r2SCAN+rVV10 shifted to the HSE06 gap run on TlSbCl6 [C2/c] finished: RI at 589 nm (along b) = 2.01, refractive index n for 589 nm light polarised at 39° to the c axis = 2.03, n(589 nm) at 28° from the a axis = 2.03
r2SCAN+rVV10 run on Th3BSe2 [C2/m] finished: minimum thorium–boron bond distance d_min = 2.72 Å, minimum thorium–selenium bond distance d_min = 2.93 Å
DFT-r2SCAN run on Ir₃Ni [R-3m, rhombohedral] finished: Fermi-level density of states g(EF) in the presence of SOC = 1.02 per eV per atom, cohesive energy with SOC = 5.92 eV per atom
r2SCAN+rVV10 run on AgKRbI₃ [P2₁/m, monoclinic] finished: minimum silver–iodine bond distance d_min = 2.85 Å, minimum potassium–iodine bond distance d_min = 3.41 Å, minimum rubidium–iodine bond distance d_min = 3.57 Å